Computed values

diamond (carbon), point defect N_C | DD-RSH-CAM | shortest N–C bond length, q = 0: 1.47 Å | displacement of N from the lattice site in charge state 0: 0.23 Å | shortest N–C bond length, q = -1: 1.43 Å | displacement of N from the lattice site in charge state -1: 0.35 Å